DFT results

Compound & Symmetry & Functional & Remark & Result \\
\hline
beta-K2Hg3Ge2S8 & - & r²SCAN+rVV10 and r²SCAN & - & effective longitudinal optical phonon frequency 22 meV \\
O12 Tm6 U1 & R-3 & r2SCAN & 4f levels left out & energy above the convex hull 0.0 meV per atom; density 9.44 g/cm3 \\